At the HSE06 hybrid DFT level, B on Si's site with added H near the interface of nitrided SiO2 on the polar faces of 4H-SiC (3.7 Å into the 4H-SiC from interface 1, the Si face, (0001), of 4H-SiC against nitrided SiO2) (remark: one site in one model; one charge is only metastable; this method missed its lab check) shows a 0/-1 trap level above the valence band edge of 4H-SiC of 3.51 eV.